DFT results

Task: estimate the r2SCAN result for CuNiO3 (space group Cmmm).
Answer: bulk modulus B 211 GPa

Q: What does r2SCAN+rVV10 give for rhombohedral InZnSbTe (space group R3m, #160)?
A: The bulk modulus B is 47 GPa.

Q: What does r2SCAN+rVV10 give for magnesite (magnesium carbonate)?
A: The bulk modulus B is 122 GPa.
In experiments on it, the bulk modulus is 117 GPa.

Q: What does r2SCAN give for trigonal Al₂Sb₃F₁₅ (space group P31m, #157)?
A: The bulk modulus B is 27 GPa.

Task: estimate the r2SCAN result for Sc3S4 (space group C2/m).
Answer: bulk modulus B 77 GPa

Task: estimate the r2SCAN result for orthorhombic Co₂Cr₂V₂LiB₁₂ (space group Immm, #71) (without spin polarization).
Answer: bulk modulus B 277 GPa

Q: What does PBEsol give for tetragonal Pd₉Ni₂MgTe₂ (space group P4/mmm, #123)?
A: The bulk modulus B is 152 GPa.

Q: What does r2SCAN give for trigonal Sc₂CaO₃ (space group P-3m1, #164)?
A: The bulk modulus B is 163 GPa.

Q: What does PBEsol give for AlTiMo3N6 (space group P6322)?
A: The bulk modulus B is 286 GPa.

Q: What does r2SCAN+rVV10 give for orthorhombic ZnGeSb₂ (space group Pmma, #51)?
A: The bulk modulus B is 54 GPa.

Task: estimate the PBEsol result for cubic MoWO₆ (space group Fm-3m, #225).
Answer: bulk modulus B 222 GPa

Task: estimate the r2SCAN result for orthorhombic MoMg₃N₄ (space group Pmn2₁, #31).
Answer: bulk modulus B 128 GPa

Task: estimate the r2SCAN result for Zr2Nb3Sn3 (space group I4/m).
Answer: bulk modulus B 139 GPa

Task: estimate the r2SCAN result for WFeSi (space group F-43m).
Answer: bulk modulus B 251 GPa

Q: What does r2SCAN give for orthorhombic CoPSe (cobalt phosphoselenide) (space group Pmn2₁, #31)?
A: The bulk modulus B is 143 GPa.

Q: What does r2SCAN give for orthorhombic Fe₁₃Mn₃ (space group Amm2, #38)?
A: The bulk modulus B is 133 GPa.